DFT results

Crystal	Symmetry	Method	Mass-specific isochoric heat capacity at 298 K [kJ/(kg K)]
Sr2CuCrO3S	P4/nmm	r2SCAN meta-GGA	0.460